Calculated properties

r²SCAN molecular dynamics run on clean Mo(110) + 4.8 N/nm², recoil ejection of N from the surface, kick along the outward normal to the N atom, which has 3 N-Mo bonds to the surface and is outermost, 0.84 nm² cell at 0 K, one trajectory after a recoil of 7.613 eV finished: peak magnitude of the restoring force acting on the N recoil = 6.42 eV/Å, upward displacement of the N atom at maximum force = 0.80 Å, θ_exit (from the surface normal, as the N comes clear) = 20 degrees, in-plane kinetic energy of N on leaving the surface = 0.04 eV, instantaneous kinetic energy of the substrate atoms as the N breaks clear = 0.31 eV, largest substrate-atom displacement u_max at the instant the emitted N gets clear = 0.23 Å